First-principles data

| Compound | Space group | Case | Functional | Remark | Result | measured |
|---|---|---|---|---|---|---|
| Ag$_2$Cs$_2$Se$_4$Ti | P4$_2$/mcm | - | PBEsol | - | reciprocal of the direction-averaged inverse hole effective mass 0.488 m_0; Voigt–Reuss–Hill shear modulus 13.88 GPa; VRH Young's modulus 35.32 GPa; elastic modulus C$_{11}$ 53.32 GPa; elastic modulus C$_{12}$ 14.29 GPa | - |
| Be$_5$Sc | P6/mmm | - | PET-MAD-S 1.6 (machine-learned potential) | - | volume 10.4 Å³/atom | - |
| As$_2$B$_3$In$_3$P$_4$ | Cm | - | PBE | - | volume 19.5 Å³/atom | - |
| indium monoantimonide (InSb) | P4/mmm | - | PBEsol | - | near-Fermi-level density of states (DOS, window half-width ≈ 0.2 eV) 0.500 states/eV per atom; mean carrier speed at the Fermi energy 9.969 10⁵ m/s | - |
| HfTiS4 | - | sheet | PBEsol | - | reciprocal of the direction-averaged inverse hole effective mass 0.174 m_0; in-plane ⟨Y$_{2D}$⟩ 80.41 N/m | - |
| ordered Cs$_{0.5}$K$_{0.5}$PbCl$_3$ | P4/mmm | - | PET-OMat-S+D3(BJ) (machine-learned potential) | without LO-TO splitting | top zone-centre optical mode 255 cm⁻¹ | - |
| InO$_3$Sc | P6$_3$/mmc | - | HSE06 | - | theoretical minimum direct band gap 3.729 eV | - |
| SiO2 | Fddd | +1% uniaxial strain along [100], other dimensions held | PBEsol | - | electron effective mass 0.52 m_0 | SiO2 (amorphous): electron mass = 0.5 m_e (film, tunnelling effective mass, thermally grown thin oxide, Fowler-Nordheim tunnelling) |
| ordered HfS$_{1.5}$Se$_{0.5}$ | P3m1 | at 4 GPa | HSEsol | - | theoretical minimum direct band gap 2.025 eV | - |
| Cr$_5$Fe$_7$Y | Imm2 | -2% (001) biaxial strain | PBEsol | - | magnetic moment 0.47 Bohr magnetons per atom | - |
| BiGaGe$_3$Te$_6$ | R3m | +2.4% (0001) biaxial strain, out-of-plane dimension fixed | rev-vdW-DF2 | doubtful: the average over energy may be far from the value at the Fermi level itself, and can even change the other way | near-Fermi-level density of states (DOS, window half-width ≈ 0.4 eV) 0.383 states/eV per atom | - |
| ordered Zr$_{0.75}$Hf$_{0.25}$ | Pm$\bar{3}$m | - | r2SCAN | doubtful: it includes the strain energy of another functional's geometry | formation energy 0.06 eV atom⁻¹ | - |